First-principles data

HSE06@PBE predicts that the (100) surface of InGaP2 (Pmn21) (6.1 Å film) has a VBM depth below vacuum of 5.95 eV. PBE0@PBE predicts that the Cd₂CaAs₂ (11-20) surface (P-3m1) (8.9 Å film) has a VBM depth below vacuum of 4.91 eV. rVV10 predicts that a two-dimensional (2D) nanosheet of BN (P-6m2) (2 layers) (remark: doubtful) has a VBM depth below vacuum of 5.90 eV. DFT (LDA) gives the MgGeO₃ (1 0 0) surface (C2/m) (21.3 Å film) a VBM depth below vacuum of 6.66 eV. DFT (LDA) gives the HInO₂ (1 0 0) surface (Pmn2₁) (8.1 Å film) a VBM depth below vacuum of 6.50 eV. r2SCAN+rVV10 predicts that a two-dimensional (2D) nanosheet of BiSbSTe₂ (R3m) (1 layer) (remark: doubtful) has a VBM depth below vacuum of 6.23 eV. PBEsol+D3(BJ) predicts that a two-dimensional (2D) nanosheet of Zn₂Mg₂Br₇Cl has a VBM depth below vacuum of 7.22 eV. DFT-PBE gives a thin (101)-oriented layer of Ga₂ZnS₄ (about 9 Å thick (on the ordered crystal's own axes), with O for the outermost S) a VBM depth below vacuum of 6.48 eV. PBE+D3 gives the theta-Al₂O₃ (1 0 0) surface (11.6 Å film) a VBM depth below vacuum of 6.93 eV. DFT-PBEsol predicts that the alpha-cristobalite SiO₂ (0 0 1) surface (7.0 Å film) has a VBM depth below vacuum of 8.10 eV. Experimentally, SiO2 (amorphous) has an ionisation energy of 9.4 eV. r2SCAN+rVV10 gives a two-dimensional (2D) nanosheet of Ag₂ReCl₆ (R-3) (2 layers) a VBM depth below vacuum of 6.72 eV. DFT-r2SCAN gives the PbSiGe₂ (1 0 0) surface (Pmn2₁) (8.4 Å film) a VBM depth below vacuum of 4.76 eV. DFT-PBEsol gives the Al₂BaTe₄ (1 0 0) surface (I422) (8.5 Å film) a VBM depth below vacuum of 5.49 eV. DFT (LDA) predicts that the ZnMgO₂ (0 1 0) surface (Cm) (6.6 Å film) has a VBM depth below vacuum of 5.81 eV. DFT-PBE predicts that a thin (100)-oriented layer of ZnNaSb (about 9 Å thick) has a VBM depth below vacuum of 3.45 eV. DFT-PBE gives the Sn₂Si₃C₂Ge₃ (0 1 0) surface (Cm) (3.8 Å film) a VBM depth below vacuum of 4.77 eV. HSE06@PBE gives the Mg₂SSe (11-20) surface (R-3m) (9.4 Å film) a VBM depth below vacuum of 5.49 eV. HSE06@PBE gives the KCsF₂ (1 1 0) surface (P4/mmm) (8.6 Å film) a VBM depth below vacuum of 6.88 eV. HSE06@PBE gives the wurtzite MgS (10-10) surface (P6₃mc) (3.5 Å film) a VBM depth below vacuum of 7.12 eV. PW91 gives the (010) surface of SnGeO4 (P21/c) (9.3 Å film) a VBM depth below vacuum of 8.16 eV. DFT-HSE06 gives a two-dimensional (2D) nanosheet of Bi₃SbSe₃Te₃ (remark: doubtful) a VBM depth below vacuum of 6.09 eV. DFT-PBE gives the (10-10) surface of wurtzite InN (P63mc) (9.2 Å film) a VBM depth below vacuum of 5.21 eV. DFT-r2SCAN predicts that the (11-20) surface of HgGeSb2 (R3m) (4.5 Å film) has a VBM depth below vacuum of 4.99 eV. DFT-PBEsol gives the RbCs₃Br₂I₂ (10-10) surface (R-3m) (4.5 Å film) a VBM depth below vacuum of 3.18 eV.